{"compound": "CHC(O)O on Rh(211)", "method": "rev-vdW-DF2", "shortest C-Rh distance (adsorbate C, surface Rh) [Å]": 2.02, "shortest O-Rh distance (adsorbate O, surface Rh) [Å]": 2.08, "intra-adsorbate C–H bond length [Å]": 1.10, "adsorbate C–C bond length [Å]": 1.49, "d_max(C-O) within the adsorbate [Å]": 1.29}